Computed values

Y3ScAl4 (P4/mmm, No. 123) by r²SCAN -> intensity reflection coefficient at 450 nm 59 %, intensity reflection coefficient at 550 nm 61 %, intensity reflection coefficient at 633 nm 62 %, intensity reflection coefficient at 650 nm 61 %
RuRhCuSi (F-43m) by r²SCAN -> intensity reflection coefficient at 450 nm 45 %, intensity reflection coefficient at 550 nm 49 %, intensity reflection coefficient at 633 nm 51 %, intensity reflection coefficient at 650 nm 52 %
Co5Zn (P-62m) by r²SCAN -> intensity reflection coefficient at 450 nm 62 %, intensity reflection coefficient at 550 nm 67 %, intensity reflection coefficient at 633 nm 69 %, intensity reflection coefficient at 650 nm 69 %
Rb3AuPo (P6_3/m, No. 176) by r2SCAN+rVV10 -> intensity reflection coefficient at 450 nm 16 %, intensity reflection coefficient at 550 nm 13 %, intensity reflection coefficient at 633 nm 12 %, intensity reflection coefficient at 650 nm 20 %
Cu6Au (R-3m) by r²SCAN -> intensity reflection coefficient at 450 nm 61 %, intensity reflection coefficient at 550 nm 69 %, intensity reflection coefficient at 633 nm 75 %, intensity reflection coefficient at 650 nm 78 %
Ta2PdSe2S4 (C2/m, No. 12) by r2SCAN+rVV10 -> intensity reflection coefficient at 450 nm 33 %, intensity reflection coefficient at 550 nm 34 %, intensity reflection coefficient at 633 nm 33 %, intensity reflection coefficient at 650 nm 32 %
InGa8Al2 (C2/m, No. 12) by r²SCAN -> intensity reflection coefficient at 450 nm 81 %, intensity reflection coefficient at 550 nm 80 %, intensity reflection coefficient at 633 nm 79 %, intensity reflection coefficient at 650 nm 79 %
LiMgPb2 (P4/mmm) by r²SCAN -> intensity reflection coefficient at 450 nm 73 %, intensity reflection coefficient at 550 nm 91 %, intensity reflection coefficient at 633 nm 94 %, intensity reflection coefficient at 650 nm 94 %
ScAuIn2 (I4/mmm, No. 139) by r²SCAN -> intensity reflection coefficient at 450 nm 58 %, intensity reflection coefficient at 550 nm 65 %, intensity reflection coefficient at 633 nm 69 %, intensity reflection coefficient at 650 nm 69 %
AgAuSe (C2/m, No. 12) by r²SCAN -> intensity reflection coefficient at 450 nm 36 %, intensity reflection coefficient at 550 nm 35 %, intensity reflection coefficient at 633 nm 36 %, intensity reflection coefficient at 650 nm 35 %
Pd4PtSb2 (P4/mmm, No. 123) by r²SCAN -> intensity reflection coefficient at 450 nm 55 %, intensity reflection coefficient at 550 nm 58 %, intensity reflection coefficient at 633 nm 61 %, intensity reflection coefficient at 650 nm 62 %
Hf2Ni4ZnIn (P-3m1, No. 164) by r²SCAN -> intensity reflection coefficient at 450 nm 44 %, intensity reflection coefficient at 550 nm 42 %, intensity reflection coefficient at 633 nm 48 %, intensity reflection coefficient at 650 nm 49 %
Ta2Nb3 (C2/m) by r²SCAN -> intensity reflection coefficient at 450 nm 51 %, intensity reflection coefficient at 550 nm 47 %, intensity reflection coefficient at 633 nm 51 %, intensity reflection coefficient at 650 nm 53 %
HfAu2Zn (P4/mmm, No. 123) by r²SCAN -> intensity reflection coefficient at 450 nm 44 %, intensity reflection coefficient at 550 nm 49 %, intensity reflection coefficient at 633 nm 67 %, intensity reflection coefficient at 650 nm 70 %
SrCa2Zn2Ga2 (R-3m) by r²SCAN -> intensity reflection coefficient at 450 nm 46 %, intensity reflection coefficient at 550 nm 62 %, intensity reflection coefficient at 633 nm 64 %, intensity reflection coefficient at 650 nm 63 %
Lu2CH2 (P-3m1) by r²SCAN -> intensity reflection coefficient at 450 nm 28 %, intensity reflection coefficient at 550 nm 36 %, intensity reflection coefficient at 633 nm 35 %, intensity reflection coefficient at 650 nm 34 %